First-principles data

AgBS2 in I-42d was studied in MGGAC, where its mean electron effective mass equals 0.37 m_e.

Within r²SCAN, MgPb2SnTe4 in P2/m is found to have a mean distance from Te to its 6 nearest neighbours of 3.182 Å.